DFT results

At the DFT (LDA) level, RhCo7 (Fm-3m) shows a magnetic moment of 1.47 μB/atom.

According to DFT-r2SCAN, Hf2ZrVN4 (P4mm) (remark: not the ground state) has a magnetic moment of 0.28 μB/atom.